DFT results

Formula; Space group; Method; Refractive index at long wavelengths; Electronic permittivity; Refractive index at 589 nm; Birefringence at long wavelengths; Birefringence at 589 nm; Onset of direct absorption at 1 per μm [eV]
MnRaCl₅; Cc; r²SCAN+U+rVV10 shifted to the HSE06 gap; 1.97; 3.87; 2.09; 0.230; 0.348; 2.54